HSE gives monoclinic Al4N3P (space group Pm, No. 6) a theoretical band gap of 1.43 eV. HSE predicts that fluorite cadmium(II) fluoride (space group Fm-3m, No. 225) has a theoretical band gap of 5.14 eV. In experiments on it, the band gap is 8.0 eV (approximate value). HSE gives CaYAsS (space group R3m) a theoretical band gap of 1.01 eV. HSE gives rhombohedral ordered Cs1.5RbLi0.5Sb (space group R-3m, No. 166) a theoretical band gap of 1.40 eV.